At the HSE06 level, a complex of oxygen-site nitrogen and the fluorine interstitial in quartz (SiO2) (space group No. 154) (net magnetization 0 μB (q = 0), 1 μB (q = -1)) shows a mass-weighted displacement ΔQ between the charge states (0/-1) of 13.21 amu^½ Å and a largest displacement of an atom between the charge states (0/-1) of 2.68 Å.
At the r2SCAN on HSE06 geometries level, a complex of hafnium-site strontium and hafnium-site tungsten in monoclinic HfO2 (space group No. 14) (charge +1, spin 1/2, about C1 symmetry, nucleus: Hf with 7 O at 1.97 to 2.56 Å, 2.08 Å from the atom with the most spin) (remark: this charge is never the stable one; the isotropic part lacks core polarization) shows an isotropic ¹⁷⁷Hf hyperfine coupling a of -22.5 MHz and an axial ¹⁷⁷Hf hyperfine coupling b (A∥ = a + 2b) of -0.89 MHz.
According to PBEsol on HSE06 geometries, a complex of nitrogen-site carbon and aluminum-site titanium in wurtzite AlN (charge -1, spin 1/2, about Cs symmetry, nucleus: Al with 3 N at 1.91 to 1.92 Å and 1 C at 1.92 Å, 3.0 Å from the atom with the most spin) has a quadrupole coupling eQVzz/h of ²⁷Al of -4.59 MHz and a net spin on the atom (in its Voronoi cell) of 0.003 electrons.
At the HSE06-D3(BJ)//r2SCAN+rVV10 level, the reaction O-Ti(OiPr)3* + H2O → O-Ti(OH)(OiPr)2* + iPrOH (co-reactant's ligand exchange; following O-H* + Ti(OiPr)4 → O-Ti(OiPr)3* + iPrOH; the grafted Ti is bonded to one O and two OH of the surface) on hydroxylated α-Al2O3(0001) surface with 15.3 nm⁻² of bridging OH (simulation box cross-sectional area: 1.37 nm2) shows a calculated gap of the thin slab with its surface states (before the step) of 5.59 eV, a highest occupied level of the slab (before the step, relative to vacuum) of -6.65 eV, a lowest unoccupied level of the slab (before the step, relative to vacuum) of -1.06 eV, a calculated gap of the thin slab with its surface states (at the transition state) of 5.12 eV, a calculated gap of the thin slab with its surface states (after the step, with any gaseous product gone) of 5.34 eV and a highest occupied level of the slab (after the step, with any gaseous product gone, relative to vacuum) of -6.46 eV.
According to r2SCAN on r2SCAN+rVV10 geometries, a surface O atom (bonded to H, and to C of the adsorbate; 1.3 Å above the adsorbate-free surface's top heavy atom) beside reacted CF2 (split into CHFO (with OH from the slab, on Zr) and F (on Zr)) on hydroxylated monoclinic ZrO2(-111) surface (4.5 bridging OH/nm²) (adsorption density 0.75 nm⁻²) (remark: other products may be lower) has a Bader charge of O (ground state) of -1.23 e.
According to rev-vdW-DF2, the reaction Ru(CH2CHCHCH2)(PhEt)* → Ru(cyclo[C(CH2CH2)CHCHCHCHCH])(CH2CHCHCH2)* + H* on Ru(10-15) precovered with 11.8 H per nm² (1.69 nm² cell, PhEt: ethylbenzene) (remark: this method missed its lab check on clean surfaces' barriers; it binds differently on the clean surface) has an energy of the transition state less that on the clean surface, both relative to the gas of 1.89 eV.
At the HSE06 level, a complex of gallium-site calcium and gallium-site zinc in β-Ga2O3 (space group No. 12) (charge -1, spin 1/2, on the Ga site with 4 O at a mean 1.84 Å and the Ga site with 6 O at a mean 2.00 Å, about C1 symmetry, nucleus: Zn with 4 O at 1.88 to 1.97 Å, part of the defect, 1.97 Å from the atom with the most spin) shows a quadrupole coupling eQVzz/h of ⁶⁷Zn of 28.4 MHz, a field-gradient asymmetry η of 0.47, a net spin on the atom (in its Voronoi cell) of 0.006 electrons, a net s spin on the atom (in its PAW sphere) of -0.004 electrons, a net p spin on the atom (in its PAW sphere) of -0.006 electrons and a net d spin on the atom (in its PAW sphere) of 0.015 electrons.
At the rev-vdW-DF2//r2SCAN+rVV10 level, Hf(NMe2)4 adsorbed on Ge(100)-(2×1), with one SH and one H on each dimer, and every SH on the same side of the row (coverage 0.78 per nm², reacted: HfC8H25N4 (with H from the surface, on S)) (remark: not checked against measurements; other products may be lower) shows a reactive adsorption energy from the gas (negative if exothermic) of -1.39 eV.
At the r2SCAN + one-dimensional multiphonon theory with HSE06 coupling level, C on Si's site next to a vacancy of Si in 4H-SiC (space group P63mc) (on the hexagonal site of Si and the quasi-cubic site of Si, net spin 3 μB at charge -1 and 2 μB at charge -2) (remark: the spin is unsure; from an extrapolated curve; such values missed their lab check badly, and real capture can be far faster) shows a direct multiphonon capture cross-section at 300 K (electron capture at charge -1) of 9.3e-19 cm².